Computed values

KSb (P2_1/c), substitutional Se impurity at the Sb site, reduced coordinates (0.32, 0.6, 0.29), position 4e
functional: r2SCAN+rVV10 with HSE06 band edges
PL FWHM (300 K, electron capture, initial charge +1): 0.30 eV